Compound, System, Method, Remark, Result
α-Al2O3, "pair made of aluminum-site germanium and aluminum-site carbon, defect charge +2, C3 point symmetry", HSE06 at r2SCAN's lattice, -, average distance between the defect C atom and 3 neighboring O atoms 1.292 Å
PH3 on Ge(100)-(2×1) with each dimer atom capped by a single H, associative (non-dissociative) adsorption at 0.78 nm⁻², HSE06-D3//r2SCAN+rVV10, not checked against measurements, "adsorption energy, defined as E(adsorbate/surface) − E(surface) − E(free adsorbate) -0.34 eV"